Calculated properties

* fluorinated anatase TiO2(101), with 5.2 terminal F and 5.2 bridging F per nm², etch step *TiF2 + *O + HF(g) + H2O(g) → *TiF2-F + *O-H + H2O(g), where F is shared with Ti (HF splitting its H-F bond over TiF2 and O, with H2O as the proton's relay), 1.16 nm² cell: r2SCAN+rVV10 Ti-F distance of the newly formed bond in the product 2.00 Å, O-H distance of the newly formed bond in the product 0.97 Å